formula  system  functional  remark  result
interstitial H near the interface of HfO2 on GaN(0001)  1.2 Å into the GaN from interface 1, the Ga face, (0001), of GaN against HfO2, bonded to 1 N at charge +1, bonded to 1 Ga + 1 Hf at charge -1  r²SCAN  one site in one model; its depth differs with its charge; the same calculation in HSE06 missed its lab check  (+1/-1) charge transition level above the VBM of GaN 1.41 eV
F on N's site near the interface of Si3N4 on the polar faces of GaN  1.2 Å into the GaN from interface 1, the Ga face, (0001), of GaN against Si3N4  r²SCAN  one site in one model; the same calculation in HSE06 missed its lab check  (+2/0) charge transition level above the VBM of GaN 2.03 eV
missing O atom near the interface of a SiO2 film on GaN(1-100)  distance to interface 1 = 3.9 Å, in a-SiO2, Si coordination number 2  r²SCAN  one site in one model; a metastable level in HSE06; the same calculation in HSE06 missed its lab check  (+2/+1) charge transition level above the VBM of GaN 0.81 eV
•N≡Ga3 dangling bond with an added F, near the interface of Al2SiO5 on GaN(0001)  at a depth of 1.2 Å in GaN, measured from interface 2 between its N face (000-1) and Al2SiO5  HISS  one site in one model; a metastable level in HSE06; a lower structure may be missing; the passivant doesn't stay bonded at the defect; the defect moves or rebonds away from this site; the carrier is trapped on other atoms nearby; its depth differs with its charge; the same calculation in HSE06 missed its lab check  (+1/-1) charge transition level above the VBM of GaN 1.10 eV
N-decorated V_O near the interface between Al2O3 and GaN(0001)  depth 0.8 Å in a-Al2O3 from interface 1 with the Ga face (0001) of GaN  HSE  one site in one model; this method missed its lab check  (+1/0) charge transition level above the VBM of GaN 1.01 eV; (0/-1) charge transition level above the VBM of GaN 1.30 eV
a Ga vacancy near the interface of pseudomorphic Al0.25Ga0.75N on GaN(0001)  6.1 Å into the Al0.25Ga0.75N from interface 2, the N face, (000-1), of GaN against Al0.25Ga0.75N, at a site bonded to 4 N  TASK  one site in one model; one charge is only metastable; a broken-symmetry spin state; the same calculation in HSE06 missed its lab check  (+1/0) charge transition level above the VBM of GaN -0.08 eV